HgMg2 (Pnma) | DFT (r2SCAN) | density: 6.64 g/cm³ | energy above competing phases: -12 meV/atom | cohesive energy: 1.52 eV/atom | states at Fermi level: 0.34 per eV per atom
pyrite-type Se2Zn | hybrid DFT (HSE06) | volume: 21.0 Å³ per atom
MoN2Ti(10-11) (P6_3/mmc) | DFT (r2SCAN) | work function: 2.90 eV
wolframite-type MnMoO4 | r2SCANh | largest atomic moment: 4.09 μB | magnetisation: 0.00 T | lead of parallel spins over the best other order: -20 meV per magnetic atom